r2SCAN gives BaSr<sub>4</sub>Al<sub>9</sub> (No. 166) a mean Bader atomic volume of barium of 31.0 Å3, a mean Bader atomic volume of strontium of 20.3 Å3 and a mean Bader atomic volume of aluminum of 27.5 Å3.

r2SCAN predicts that Ba<sub>2</sub>Ag<sub>4</sub>In<sub>3</sub>Sn (No. 115) has a mean Bader atomic volume of barium of 28.5 Å3, a mean Bader atomic volume of silver of 26.0 Å3, a mean Bader atomic volume of indium of 26.5 Å3 and a mean Bader atomic volume of tin of 29.4 Å3.

r2SCAN predicts that Co<sub>4</sub>PdPt<sub>4</sub> (No. 139) has a mean Bader atomic volume of cobalt of 10.3 Å3, a mean Bader atomic volume of palladium of 14.2 Å3 and a mean Bader atomic volume of platinum of 16.5 Å3.

r2SCAN predicts that Rb<sub>2</sub>KZnF<sub>6</sub> (No. 87) has a mean Bader atomic volume of rubidium of 26.1 Å3, a mean Bader atomic volume of potassium of 17.3 Å3, a mean Bader atomic volume of zinc of 7.3 Å3 and a mean Bader atomic volume of fluorine of 15.7 Å3.